{"compound": "PdCuIn4", "space_group": "I422", "method": "GGA-PBEsol", "heat of formation [eV/atom]": -0.2}
{"compound": "Hf2Pd2Au", "system": "slab model of the (001) surface, about 10 Å thick (on the ordered crystal's own axes)", "method": "r²SCAN", "E_vac − EF [eV]": 4.3}
{"compound": "Y2Au3Al4Sn", "space_group": "C222", "system": "Ga substituting for Al (site 1 of 3), 1 in 12", "method": "GGA-PBEsol", "remark": "doubtful: it relaxed to a cell whose proportions differ from the given one's by over 8%", "density of states within about 0.4 eV of the Fermi energy [states/eV per atom]": 0.315}
{"compound": "silica", "space_group": "Pnnm", "system": "Ga incorporated on the Si sublattice, 1 in 16", "method": "HSE", "cell parameter a [Å]": 5.085, "b-axis lattice constant [Å]": 8.836, "unit cell dimension c [Å]": 8.761, "average bond length at the dopant site (4 nearest neighbors) [Å]": 1.817, "volumetric strain based on volume per atom [%]": 1.444}
{"compound": "chromium diboride", "space_group": "R-3m", "method": "r²SCAN", "calculated VBM–CBM gap [eV]": 0.0, "lab value": "CrB2 (P6/mmm): band gap 0 eV (a metal, no gap)"}
{"compound": "ScCoPtGa", "space_group": "F-43m", "system": "(110) slab, 8.7 Å film", "method": "PBEsol+DMFT", "calculated VBM–CBM gap [eV]": 0.0}
{"compound": "CuBiO2", "space_group": "C2/m", "system": "(010) slab, 5.4 Å film", "method": "r2SCAN+D3(BJ)", "calculated VBM–CBM gap [eV]": 1.1}
{"compound": "LiAlH4", "space_group": "I41/a", "system": "(001) surface, 7.8 Å film", "method": "r²SCAN", "electron affinity χ [eV]": 1.9}